Simulation summary

Task: estimate the vdW-DF-cx result for Ta₂CrS₆ in No. 162.
Answer: magnetic moment 0.22 μB/atom

Task: estimate the DFT-PBEsol result for a Zn_Al⁰ center in BaPdZnAl in No. 160 (32-atom cell, from the pure elements).
Answer: ΔE_f 0.29 eV

Q: What does TASK give for KRhF₆ in No. 166?
A: The mean density of states in a window of roughly ±0.2 eV centred on E_F is 0.853 states/eV per atom, the near-E_F spin polarization is -100 % and the max. atomic spin moment m_s is 1.276 Bohr magnetons.

Task: estimate the DFT-PBEsol result for a Vac_Al⁰ center (next to 6 Al, 2 Co, 2 Ir and 4 Ni) in IrCoNiAl₃ in No. 38 (24-atom cell).
Answer: mean density of states in a window of roughly ±0.4 eV centred on E_F 0.426 states/eV per atom, near-E_F spin polarization 7.45 %, total magnetic moment per cell 1.38 Bohr magnetons and max. atomic spin moment m_s 0.302 Bohr magnetons

Q: What does DFT-r2SCAN give for a Baᵢ⁰ center in BaCrP₂O₇ in No. 2 (44-atom cell, from the pure elements)?
A: The ΔE_f is 2.98 eV.

Q: What does r2SCAN+SOC give for a (1 0 1) slab of BaRhB in No. 129 (10.8 Å film) (remark: doubtful)?
A: The mean density of states in a window of roughly ±0.2 eV centred on E_F is 0.652 states/eV per atom.

Task: estimate the DFT-HSE06 result for a Pt_Ni center in TiNiAl₅ in No. 123 (1 in 4).
Answer: substitutional energy -1.00 eV

Q: What does MACE-MPA-0 (machine-learned potential) give for a (1 0 0) slab of AgAlO₂ in No. 33 (13.4 Å film)?
A: The specific surface energy is 0.98 J/m^2.

Q: What does DFT-PBEsol give for Ti₅V₃N₂ in No. 139?
A: The mean density of states in a window of roughly ±0.4 eV centred on E_F is 0.838 states/eV per atom, the modulus of rigidity (Hill average) is 97.25 GPa, the VRH Young's modulus is 250.3 GPa, the highest Γ-point phonon frequency of the simulation cell is 686.2 cm-1, the Poisson's ratio (Hill) is 0.287 and the v_L (polycrystal) is 7.835 km/s.

Q: What does DFT-r2SCAN give for the (100) surface of CdHg4STe4 in Imm2 (6.8 Å film)?
A: The VBM depth below vacuum is 5.27 eV.

Q: What does DFT-PBEsol give for a (0 1 0) slab of Cu₂InSe₂S in No. 9 (17.6 Å film)?
A: The specific surface energy is 0.52 J/m^2.

Task: estimate the SevenNet-l3i5 (machine-learned potential) result for Ag8Sn in I4/mmm.
Answer: cell volume per atom 18.7 Å^3/atom